DFT results

crystal	functional	remark	conduction-band offset (film minus the substrate) [eV]
Sr₃Sn₂O₇ (100) (Cmcm)/PdSe₂ (001) (Pbca) heterostructure	r2SCAN+rVV10 with HSE06 band edges	this method missed its lab check	1.96
BiVO₄ (010) (C2/c)/Bi₂Te₂S (0001) (R3̄m) heterostructure	r2SCAN+rVV10 with HSE06 band edges	this method missed its lab check	0.65
P4/nmm NdOCl(001) on P-3m1 CaMg2Bi2(0001)	r2SCAN+rVV10 with HSE06 band edges	4f levels left out; this method missed its lab check	0.12
BiOF (001) (P4/nmm)/NaI (110) (Fm3̄m) heterostructure	r2SCAN+rVV10 with HSE06 band edges	this method missed its lab check	-1.95
Bi₂O₂Te (112) (I4/mmm)/Bi₂O₃ (010) (P2₁/c) heterostructure	r2SCAN+rVV10 with HSE06 band edges	this method missed its lab check	-1.08
PbS (100) (Fm3̄m)/MoTe₂ (0001) (P6₃/mmc) heterostructure	r2SCAN+rVV10 with HSE06 band edges	this method missed its lab check	-0.33
BiCuS₂ (001) (Pnma)/InSbS₃ (001) (Pnma) heterostructure	r2SCAN+rVV10 with HSE06 band edges	this method missed its lab check	-0.36
Bi₁₂GeO₂₀ (110) (I23)/KNdTe₂ (101̄4) (R3̄m) heterostructure	r2SCAN+rVV10 with HSE06 band edges	4f levels left out; this method missed its lab check	-0.58
Ba₂BiSbO₆ (101̄4) (R3̄)/AlSb (110) (F4̄3m) heterostructure	r2SCAN+rVV10 with HSE06 band edges	this method missed its lab check	-0.08
P42/nmc HfO2(001) on Pm-3m CsPbF3(100)	r2SCAN+rVV10 with HSE06 band edges	this method missed its lab check	2.52
I-42d MgGeAs2(110) on Cmcm TlI(111)	r2SCAN+rVV10 with HSE06 band edges	this method missed its lab check	0.34
P-4m2 AlGaAs2(100) [zincblende (110)] on P21/m Bi2In4S9(001)	r2SCAN+rVV10 with HSE06 band edges	this method missed its lab check	0.69